Computed values

| formula | space group | theory | volume [Å³/atom] |
|---|---|---|---|
| AsCdLaO | P4/nmm, no. 129 | r2SCAN | 20.8 |
| Bi3In5 | I4/mcm, no. 140 | r2SCAN | 28.9 |